We ran DFT-r2SCAN on a Σ3(112) molybdenum grain boundary with carbon segregated to interstitial site 1 and found that its segregation energy per defect is -1.54 eV, its boundary energy is -1.35 J/m², its excess volume is 0.482 Å and its specific resistance is 1.048 fΩ m².

We ran CCSD(T) at the basis limit on the elimination of CO2 from F(H3SiO)2Si-OCOF and found that its barrier is 0.993 eV and its reaction energy is -1.012 eV.

We ran DFT-r2SCAN on the S-segregated Σ5(210) boundary in Ir (interstitial position 1) and found that its segregation energy per defect is -1.68 eV, its boundary energy is -0.0100 J/m², its excess volume is 0.963 Å and its specific resistance is 0.852 fΩ m².

When B hopping along Si⁰-Si³⁺-S(for O) at a Si(110)/SiO2 interface, model A (entry 1: Si-Si 2.33 Å, Si-O-Si 125°) at -3.0% strain with charge +1 is calculated with r2SCAN (VASP, on a learned potential's structure), the energy change in the hop is 0.03 eV.

We ran BEEF-vdW (VASP, free layers: 3, k points: 12, layers: 6) on O adsorbed on monolayer Re on Pt(111) under +3% strain and found that its O adsorption energy at 1/4 ML is -3.74 eV and its O adsorption energy from 1/4 to 1/2 ML is -3.45 eV.

When silicon diffusion via Si¹⁺-O-Si⁴⁺ at the model A SiO2/Si(110) interface (across 28, Si-O-Si bond angle 150°) is calculated with r2SCAN (VASP, relaxed, force limit: 0.015), the migration barrier is 2.39 eV.

We ran CCSD(T) at the basis limit on BF insertion into H3Si-OH and found that its binding energy of the complex is 3.59 kJ/mol, its insertion barrier is 34.94 kJ/mol and its reaction energy is -228.55 kJ/mol.

When AlH insertion into H3CH2Si-SH is calculated with CCSD(T) at the basis limit, the binding energy of the complex is 30.10 kJ/mol, the insertion barrier is 40.70 kJ/mol and the reaction energy is -169.37 kJ/mol.

When a Σ9(114) grain boundary in Mo, second form, with its roomy atom taken out and its tight atom taken out is calculated with LDA (VASP, on a learned potential's structure, mesh ang: 45), the segregation energy per defect is -3.00 eV and the boundary energy is 2.182 J/m².

When S diffusion along the Si²⁺-O-Si³⁺ bridge (no. 28, bond angle 144°) in model C of the Si(110)/SiO2 interface is calculated with r2SCAN (VASP, relaxed, force limit: 0.015, mesh: 4), the formation energy relative to the atom in crystalline Si is 0.5 eV.

We ran r2SCAN (our DFT code, unrelaxed) on substitutional P on Si site 2 (1 Ti and 4 Si neighbors) in layer 2 of the a-Ti0.50Si0.50/Si interface (sample 7) and found that its segregation energy from the bulk is -0.48 eV and its shift of the electron barrier is -0.230 eV.

When C migration along the Si⁰-Si³⁺-O path at the Si(110)/SiO2 interface (model G, entry 17, Si-Si bond length 2.33 Å, Si-O-Si angle 136°) is calculated with HSE06 (CP2K, on relaxed structures), the formation energy relative to the atom in crystalline Si is 0.8 eV.

We ran DFT-r2SCAN on the As_Si defect coordinated to 3 Ge and 1 Si at site 1 in plane 2 of Si0.5Ge0.5/a-Ni0.50(Si,Ge)0.50 junction sample 4 and found that its volume added by the dopant is 2.70 Å³, its energy left once the dopant is taken out is 0.0059 eV and its volume change left once the dopant is taken out, in size is 0.37 Å³.

When arsenic diffusion via the Si⁰–Si²⁺–O pathway at a rough SiO2/Si(001) interface (entry 27: d(Si–Si) = 2.45 Å, ∠Si–O–Si = 142°) is calculated with HSE06 (CP2K, on relaxed structures, arrangements: 3, mesh: 1, spin orbit: False, test path: True), the migration barrier is 2.20 eV.

When O on 2 ML Ni/Cu(111) under -1% strain is calculated with the mean of r2SCAN and BEEF-vdW, the O adsorption energy at 1/4 ML is -2.44 eV, the change in work function at 1/4 ML is 0.93 eV and the energy of swapping the top two layers under oxygen is 0.00 eV/atom.

When the gallium atom moving along the Si⁰–Si³⁺–O pathway in model A of the interface between (110) silicon and SiO2 (entry 34, with Si–Si distance 2.42 Å and Si–O–Si angle 143°) is calculated with r2SCAN (CP2K, on a learned potential's structure, spin orbit: False), the migration barrier is 1.68 eV.

When sample 2 of the contact of amorphous Hf0.50Si0.50 on silicon with Si replaced by Sn at plane 4, site 1 (4 Si neighbours) is calculated with DFT-r2SCAN, the volume added by the dopant is 9.16 Å³, the energy left once the dopant is taken out is 0.0011 eV and the volume change left once the dopant is taken out, in size is 0.021 Å³.

We ran DFT-r2SCAN on a Σ19(116) grain boundary in Mo with S in hole 1 and O in hole 2 and N for its tight atom and found that its excess volume is 1.12 Å and its specific resistance is 1.430 fΩ m².

When O adsorbed on monolayer Rh on Ru(0001) after exposure to 10 L of O2 at 450 K is calculated with kinetic Monte Carlo on BEEF-vdW (VASP), the oxygen coverage is 0.33 ML.

We ran r2SCAN (VASP, relaxed, k points: 4) on sample 10 of the contact of amorphous Ti0.50Si0.50 on silicon with Si replaced by B at plane 4, site 2 (4 Si neighbours) and found that its segregation energy from the bulk is -0.37 eV, its shift of the electron barrier is 0.812 eV and its volume added by the dopant is -11.1 Å³.

When tin incorporated interstitially in an amorphous Ti0.50Si0.50 film contacting Si (site 1 of sample 1, with 1 titanium and 8 silicon neighbors) is calculated with r2SCAN (our DFT code, on VASP's structure), the segregation energy from the bulk is 0.02 eV and the shift of the electron barrier is -0.004 eV.

We ran DFT-r2SCAN on a Σ11(113) grain boundary in Cu with C in hole 1 and C for its roomy atom and S for its tight atom, in a 3-fold cell and found that its segregation energy per defect is -0.75 eV, its boundary energy is -0.77 J/m², its excess volume is 1.09 Å and its specific resistance is 1.048 fΩ m².

We ran PET-MAD (a learned potential) on the Ru Σ7(0001) twist grain boundary with O at interstitial site 1 and S substituted at the loose site and found that its segregation energy per defect is -1.31 eV, its boundary energy is 0.15 J/m² and its excess volume is 0.478 Å.

When H3SiH2Si–Br bond insertion by AlCl is calculated with r2SCAN (PySCF), the binding energy of the complex is 11.41 kJ/mol.